Simulation summary

Q: What does optB88-vdW//r2SCAN+rVV10 give for Mo(CO)6 adsorbed on a full inhibitor layer of benzenethiol (bound by PhSH → C6H5S* + ½ H2; 2.8 per nm²), less one molecule per cell, on TiN(100) (clean surface) (1.78 nm² cell) (remark: not checked against measurements; its electronic state is in doubt)?
A: The energy change on adsorption of the intact molecule (negative if bound) is -1.08 eV.

Task: estimate the transition-state theory on ωB97M-V//r2SCAN+rVV10 result for the reaction Cl* + RuO4 → RuO4Cl* (bound by one of its O in the place of that Cl) on α-cristobalite SiO2(101) with 4.9 Cl per nm² (1.63 nm² cell, gas at 10 Pa) (remark: r2SCAN+rVV10 missed its lab check on sticking probabilities; its electronic state is in doubt).
Answer: base-10 logarithm of the reverse rate coefficient in s⁻¹ at 250 °C 5.2

Q: What does optB88-vdW//r2SCAN+rVV10 give for the reaction [C3H7O]* + Hf(NMe2)4 → NMe2* + [C3H7O]Hf(NMe2)3 (Hf(NMe2)4 = tetrakis(dimethylamido)hafnium) at a full inhibitor layer of isopropanol (bound by iPrOH → C3H7O* + ½ H2; 3.4 per nm²), less one molecule per cell, on clean (111) surface of copper (1.48 nm² cell) (remark: not checked against measurements; from a constrained structure, not a true saddle; the products lie above the transition state; the top may be a constrained point on the way into the layer)?
A: The ΔETS (vs. separated reactants) is -0.32 eV.

Task: estimate the transition-state theory on rev-vdW-DF2//r2SCAN+rVV10 result for the reaction MoO2Cl2 → MoOCl2* + O* at a full inhibitor layer of aniline (bound by aniline → C6H6N* + H*; 4.5 per nm²) on bare C54 TiSi2(001) surface (1.57 nm² cell, gas at 10 Pa) (remark: not checked against measurements; from a constrained structure, not a true saddle; the slab has a lower form; the top may be a constrained point on the way into the layer; with estimated vibrations).
Answer: log10 of the first-order rate constant for reaction of the adsorbed species, in s⁻¹, at 400 °C 0.8

Task: estimate the HSE06-D3(BJ)//r2SCAN+rVV10 result for the reaction O-[C3H9Si]* + MoO2Cl2 → O-MoOCl2(O[C3H9Si])* at a full inhibitor layer of (dimethylamino)trimethylsilane (bound by SiMe3(NMe2) + H* → SiC3H9* + C2H7N; 3.4 per nm²) on Si(100)-2×1 fully covered by H–Si–Si–OH dimers with the same orientation along the row (1.18 nm² cell) (remark: not checked against measurements; an electron may have moved between the precursor and the surface).
Answer: ΔETS (vs. separated reactants) 2.23 eV and Ea from the adsorbed state 2.65 eV

Task: estimate the optB88-vdW//r2SCAN+rVV10 result for the reaction Ru(tmm)(CO)3 → C7H5O3Ru* + H* (by C-H scission; Ru(tmm)(CO)3 = tricarbonyl(trimethylenemethane)ruthenium) at a full inhibitor layer of ethanol (bound by EtOH + OH* → C2H5O* + H2O; 5.7 per nm²) on wurtzite-type CoO(0001) surface with a bridging OH coverage of 5.7 nm⁻² (model of the native oxide of Co) (1.40 nm² cell) (remark: not checked against measurements; the inhibitors move aside, over an unknown barrier; this method nearly closes the oxide's gap).
Answer: ΔE, separated reactants → adsorbed products 2.41 eV

Q: What does transition-state theory on rev-vdW-DF2//r2SCAN+rVV10 give for the reaction Si-H* + MoO2Cl2 → Si-(MoO2Cl2·H)* on 2×1 reconstruction of the Si0.5Ge0.5 (100) surface terminated with one hydrogen per dimerized atom (1.22 nm² cell, gas at 10 Pa) (remark: this method missed its lab check on sticking probabilities; one random arrangement of the alloy; with estimated vibrations)?
A: The Arrhenius activation energy for reaction from the adsorbed state (250 °C) is 0.57 eV, the log10 of the first-order rate constant for reaction of the adsorbed species, in s⁻¹, at 250 °C is 6.7, the base-10 logarithm of the reverse rate coefficient in s⁻¹ at 250 °C is 5.5 and the log10 of the forward turnover frequency in s⁻¹ at 250 °C, neglecting the reverse reaction is -3.0.

Task: estimate the rev-vdW-DF2//r2SCAN+rVV10 result for the reaction Ru(acac)2(CO)2 → Ru(acac)(CO)2* + acac* (Ru(acac)2(CO)2 = bis(acetylacetonato)dicarbonylruthenium) on clean (110) surface of molybdenum (1.54 nm² cell) (remark: r2SCAN+rVV10 missed its lab check on barriers; a higher saddle may lie on the way; a lower path may exist; a structure isn't fully relaxed; an unconfirmed saddle; the saddle may be that of another motion).
Answer: ΔETS (vs. separated reactants) -4.84 eV and largest step barrier relative to a minimum on the path 0.49 eV

Task: estimate the transition-state theory on rev-vdW-DF2//r2SCAN+rVV10 result for bis(cyclopentadienyl)cobalt adsorbed on a full inhibitor layer of (dimethylamino)trimethylsilane (bound by SiMe3(NMe2) → SiC5H14N* + ½ H2; 1.9 per nm²), less one molecule per cell, on bare Ru(0001) (1.57 nm² cell, gas at 10 Pa) (remark: not checked against measurements; with estimated vibrations).
Answer: log10 θeq of the intact molecule at 250 °C, neglecting reactions -0.4

Q: What does rev-vdW-DF2//r2SCAN+rVV10 give for the reaction O-[C3H9Si]* + MoCl5 → O-MoCl4* + [C3H9Si]Cl at a full inhibitor layer of (dimethylamino)trimethylsilane (bound by SiMe3(NMe2) + H* → SiC3H9* + C2H7N; 2.8 per nm²) on hydroxylated wurtzite ZnO(0001), with 5.6 bridging OH per nm² (1.44 nm² cell) (remark: not checked against measurements; a surface atom is drawn up, over an unknown barrier; may be too low, as electrons probably enter the slab's coarsely sampled conduction band; other bonds change too; the polar slab has an unscreened field)?
A: The ΔE, separated reactants → adsorbed products is -1.88 eV and the reaction energy from the separated reactants to the separated products is -1.87 eV.

Q: What does rev-vdW-DF2//r2SCAN+rVV10 give for the reaction O-H* + InMe3 → O-InMe2* + CH4 (InMe3 = trimethylindium) at a full inhibitor layer of aniline (bound by aniline + OH* → C6H6N* + H2O; 4.2 per nm²), less one molecule per cell, on amorphous HfO2 with 6.7 OH per nm² (1.19 nm² cell) (remark: not checked against measurements; one patch of a glass that a learned potential made)?
A: The ΔETS (vs. separated reactants) is -0.11 eV, the Ea from the adsorbed state is 0.51 eV, the shift of the transition-state energy by the inhibitor, inhibited less uninhibited surface, each at its best site is 0.45 eV, the ΔE, separated reactants → adsorbed products is -1.86 eV and the reaction energy from the separated reactants to the separated products is -1.68 eV.

Q: What does transition-state theory on HSE06-D3(BJ)//r2SCAN+rVV10 give for the reaction C6H6N* + H2 → aniline + H* at a full inhibitor layer of aniline (bound by aniline + OH* → C6H6N* + H2O; 2.7 per nm²) on amorphous MoO3 with 4.1 OH/nm² (model of the native oxide on Mo) (1.46 nm² cell, gas at 10 Pa) (remark: r2SCAN+rVV10 missed its lab check on layers' densities and losses; a lower path may exist; a structure isn't fully relaxed; one patch of a glass that a learned potential made)?
A: The Arrhenius activation energy for reaction from the adsorbed state (250 °C) is 1.99 eV, the log10 of the first-order rate constant for reaction of the adsorbed species, in s⁻¹, at 250 °C is -9.4, the base-10 logarithm of the reverse rate coefficient in s⁻¹ at 250 °C is -0.2 and the base-10 logarithm of the reactive sticking coefficient, 250 °C is -21.7.